Simulation summary

(11-20)-oriented AgAuBa₂Bi₂ surface in P-6m2, No. 187, d_slab = 7.5 Å by SevenNet-0 (machine-learned potential) -> specific surface energy 0.39 J/m2
(100)-oriented H₃La₄N₃ surface in P2/m, No. 10, d_slab = 6.0 Å by DFT-PBE (remark: doubtful: it includes the strain energy of another functional's geometry) -> specific surface energy 0.74 J/m2
HfTiSi4 in F222, (110) surface, 8.5 Å film by DFT-PBE -> specific surface energy 2.09 J/m2
(010)-oriented CN₂Nb₂Ta surface in Immm, No. 71, d_slab = 4.4 Å by DFT-PBE (remark: doubtful: it includes the strain energy of another functional's geometry) -> specific surface energy 1.15 J/m2